formula; space group; case; functional; remark; result
Hf₀.₅Zr₀.₅O₂ in the monoclinic P21/c structure, Ge content 3.12% of cation sites, uncompensated oxygen-vacancy content 3.12% of oxygen sites; -; zero external stress, random alloy modelled by one Zr₁₆Hf₁₅GeO₆₂ SQS; r²SCAN+rVV10; -; "mean atomic charge of Ge from Bader analysis 0.25 e; mean atomic charge of Hf from Bader analysis 2.71 e; mean atomic charge of Zr from Bader analysis 2.67 e; mean atomic charge of O from Bader analysis -1.35 e"
gas-phase dissociation Si(allyl)Cl3 → SiCl3 + allyl; -; -; ωB97M-V//ωB97X-D3(BJ); not checked against measurements; bond strength (BDE, 0 K) 3.36 eV
atomic H adsorbed on Ru(0001) precovered with 2.0 CN per nm²; -; 1.02 nm² cell; rev-vdW-DF2; -; shortest interfacial H–Ru bond, adsorbate H to surface Ru 1.90 Å
a-Ga-Zn-O (cation ratio Ga:Zn = 1:1); -; "Ga atom (neighbours O at 1.81, 1.83, 1.85 and 1.92 Å; nearest metal Zn at 2.78 Å; 3.01 Å from the defect) at interstitial H (charge 0; as H on metal; nearest metals Zn at 1.7 Å, Zn at 2.0 Å, Ga at 3.0 Å, Ga at 3.1 Å and Ga at 3.1 Å)"; LAK on r²SCAN geometries; "a learned potential made the glass; the isotropic part lacks core polarization; this form is never the stable one in HSE06"; "isotropic component of the ⁶⁹Ga hyperfine coupling tensor -32.2 MHz; ⁶⁹Ga hyperfine tensor principal component with the smallest absolute value -30.1 MHz; intermediate-magnitude principal value of the ⁶⁹Ga hyperfine tensor -32.4 MHz; largest-magnitude principal component of the gallium-69 hyperfine interaction -34.1 MHz"
atomic O adsorbed on fluorinated β-Ga2O3(010), with 2.9 terminal F and 8.7 bridging F per nm²; -; coverage of 0.73 × 10¹⁴ cm⁻²; RPBE-D3//r²SCAN+rVV10; "not checked against measurements; the surface is metastable, as it has a lower form; a bond of the surface opens"; "electronic adsorption energy ΔE_ads, exothermic negative -1.50 eV; adsorption energy relative to ½ O₂ 1.39 eV"
Al₃Sc (scandium trialuminide); #221; phosphorus replacing aluminum (P_Al); RPBE + defect scattering theory; not checked against measurements; dilute-limit defect resistivity per at.% 10.3 μΩ cm per at.%
an O vacancy in amorphous In-Ga-Zn oxide (In:Ga:Zn = 2:1:1); -; 171-atom sample no. 2; HSE06 (relaxed in HSE06); "a learned potential made the glass; not checked against measurements; the RPA puts such levels lower in energy; corrected for the glass's own relaxation"; depth of the thermodynamic transition level ε(+2/0) below the CBM, using the most stable site for each charge -0.30 eV
gas-phase ion-pair dissociation e⁻ + C₂F₃I → CFICF⁺ (rearranged) + F⁻ + e⁻; -; parent molecule: trifluoroiodoethylene; r²SCAN-D4//ωB97X-D3(BJ); not checked against measurements; thermodynamic energy threshold E_thr at 0 K 10.97 eV
(100)-oriented TiN with 2.8 × 10¹⁴ oxygen atoms/cm² added to its bare surface; -; recoil ejection of O from the surface, outermost O atom with 1 O-Ti bond to the surface, recoil along the outward surface normal, 0.71 nm² cell, 0 K; RPBE on r²SCAN geometries; not checked against measurements; energy cost of removing a neutral oxygen atom with all atomic positions fixed 7.02 eV
MgZn2-type CaCd₂; -; geometry optimized at the r²SCAN level; HSE06 + Boltzmann transport with a constant relaxation time; the same calculation in r2SCAN missed its lab check on Hall coefficients for a constant mean free path; "ordinary Hall coefficient for B ∥ a and ω_cτ ≪ 1 at 295 K (R_H < 0 for electrons) 10.2 ×10⁻¹⁰ m³/C; normal Hall coefficient at 295 K in a weak magnetic field parallel to c (negative for n-type conduction) 3.09 ×10⁻¹⁰ m³/C; directionally averaged low-field Hall coefficient R_0 at T = 295 K 7.80 ×10⁻¹⁰ m³/C"
aqueous [Ga(C2H8N2)(OH)(H2O)3]²⁺; -; "octahedral, singlet, ligand bound by 2 amine N; ligand, in any protonation state: ethylenediamine"; B3LYP-D4/C-PCM with no outer waters; -; "length of the bond between Ga and the amine N of the ligand 2.066 Å; Ga–O_OH distance 1.860 Å; shortest Ga–O_w bond distance 2.103 Å; length of the longest gallium–water bond 2.110 Å"
wurtzite Al₀.₆₇Sc₀.₃₃N with 4.17% Ti on the cation sublattice and 4.17% C on the anion sublattice; -; no applied stress, one quasirandom Al₃₀Sc₁₆Ti₂C₂N₄₆ supercell, single-domain homogeneous reversal by way of the h-BN-type structure; LDA; not checked against measurements; "transition-state energy for polarization switching, relative to the initial polar state 35.8 meV per formula unit; ΔE(reversed − initial), same dopant site occupancy 8.6 meV per formula unit; spontaneous polarization P_s (half the switched charge along c) 101.6 μC/cm²"
wurtzite zinc oxide; -; gold replacing zinc (Au_Zn), q = -1, Au relaxed off-site, no electron–phonon scattering, defect density 1e20 cm⁻³; r²SCAN + T-matrix and Boltzmann transport; "this method missed its lab check on dopants that give free carriers; the defect's scattering is probably a little low"; "average phonon-defect scattering rate at 1.5 THz due to force-constant changes only 4.4 ns⁻¹; average phonon-defect scattering rate at 2 THz due to force-constant changes only 35 ns⁻¹; average phonon-defect scattering rate at 3 THz due to force-constant changes only 64 ns⁻¹; average phonon-defect scattering rate at 4 THz due to force-constant changes only 65 ns⁻¹"
NCl₂ + H⁺ + 2e⁻ channel in the electron ionization of gas-phase NHCl₂; -; -; PBE0-D3(BJ)//ωB97X-D3(BJ); not checked against measurements; thermodynamic energy threshold E_thr at 0 K 16.81 eV
loss of one I atom from adsorbed AlI₃ to the Al/Rh-terminated RhAl(110) surface, leaving AlI₂* and I*; -; -; harmonic transition-state theory on optB88-vdW//rev-vdW-DF2; "the same calculation in rev-vdW-DF2 missed its lab check on barriers; it probably has a faster way to split; no saddle, as the path falls straight to the products"; "200 °C forward rate constant, log10(k/s⁻¹) 12.9; 300 °C forward rate constant, log10(k/s⁻¹) 12.8; 400 °C forward rate constant, log10(k/s⁻¹) 12.6; log10 of the reactive sticking coefficient at 300 °C 0.0"
hydroxylated (-111) surface of monoclinic ZrO₂, with 4.5 bridging OH groups per nm²; -; "reaction O-H* + MoO2Cl2 → O-MoO2Cl* + HCl at a full inhibitor layer of bis(dimethylamino)dimethylsilane (bound by SiMe2(NMe2)2 + H* → SiC4H12N* + C2H7N; 2.3 per nm²), cell footprint 1.33 nm², gas pressure set to 10 Pa"; transition-state theory on rev-vdW-DF2//r²SCAN+rVV10; "not checked against measurements; an unconfirmed saddle; other bonds change too; the reference layer relaxed to a lower form; with estimated vibrations"; "log10 of the net rate per site in s⁻¹ at 250 °C, ignoring competing reactions -19.0; log10 of the net rate per site in s⁻¹ at 400 °C, ignoring competing reactions -15.1; log10 of the net rate per site in s⁻¹ at 550 °C, ignoring competing reactions -12.6"
6-cation-layer rutile (P42/mnm) TiO₂(100) slab in vacuum; -; 2×2 slab model with a 54 Å² cross section, 3 H₂O added to each of its two faces; one-shot HSE06 on r²SCAN+rVV10 orbitals and geometries; the same calculation in r2SCAN+rVV10 missed its lab check; "surface energy γ (mean of both faces, relative to the crystal and free H2O at 0 K) -0.01 J/m^2; E_ads per H₂O on the clean slab (negative if exothermic) -0.860 eV"
unsupported 7-cation-layer (011) slab cleaved from ferroelectric o-HfO₂ (Pca21); -; bare slab, polar direction along c; PBEsol on r²SCAN+rVV10 geometries; not checked against measurements; parent bulk phase energy with the monoclinic (P21/c) bulk set to zero 60.0 meV per cation
wurtzite AlN doped with 8.33% B on the cation sites; -; (0001) layer under equibiaxial strain of 0%, one Al₄₄B₄N₄₈ special quasi-random cell, domain-wall-free polarity inversion through the h-BN-like layered structure; r²SCAN+rVV10; -; "volume per cation at the transition state 18.54 Å^3; saddle-point c/a ratio 1.492; calculated E_g (at the transition state) 4.18 eV"
CH₂C(CH₂)N* → CH₂CN* + CH₂* on Cu(111); -; -; harmonic transition-state theory on optB88-vdW//rev-vdW-DF2; the same calculation in rev-vdW-DF2 missed its lab check on barriers; "200 °C forward rate constant, log10(k/s⁻¹) 1.2; 300 °C forward rate constant, log10(k/s⁻¹) 3.5; 400 °C forward rate constant, log10(k/s⁻¹) 5.0; log10 of the backward rate constant in site⁻¹ s⁻¹ at 300 °C and unit coverages 7.2"
gaseous BBr3(NCMe)⁻; -; doublet, anion of: (acetonitrile)tribromoboron; ωB97X-D3(BJ); -; zero point energy (ZPE) 1.426 eV
clean NiSi(010) slab (Miller indices referred to the Pnma cell with b shortest); -; "surface Ni atom (bonded to 4 Si, and to Cl of the adsorbate; 0.2 Å above the adsorbate-free surface's top heavy atom) beside reacted SiH2Cl2 (split into ClH2Si (on Ni and Si) and Cl (on Si)), coverage 0.89 × 10¹⁴ cm⁻²"; PBEsol ΔSCF on r²SCAN+rVV10 geometries; "its lab check passed, but had no case like this; the thin slab distorts; the surface is metastable, as it has a lower form; its calibration, in a metal, may not carry over; other products may be lower"; nickel 2p3/2 electron binding energy below the Fermi level after calibration against a single experimental peak 852.77 eV
hafnon (hafnium silicate); -; fluorine replacing oxygen (F_O), q = 0, S = 1/2, approximate Cs symmetry; DD-PBE0 on HSE06 geometries; this charge is never the stable one; "combined contribution of all fluorine atoms to the net spin magnetisation 0.00 electrons; combined contribution of all hafnium atoms to the net spin magnetisation 0.04 electrons; combined contribution of all oxygen atoms to the net spin magnetisation 0.41 electrons; combined contribution of all silicon atoms to the net spin magnetisation 0.55 electrons"
H-covered Si(001)-2×1; -; "reaction H* + H* → H2(g) (recombinative desorption; both atoms leave one Ge atom) with both atoms from the first of two neighbouring top atoms that aren't dimerised (GeH-H and GeH-H), 2.36 nm² cell"; HSE06-D3(BJ)//r²SCAN+rVV10; not checked against measurements; "ΔE_rxn (separated products) 0.98 eV; pre-desorption reaction energy (to adsorbed products) 1.10 eV"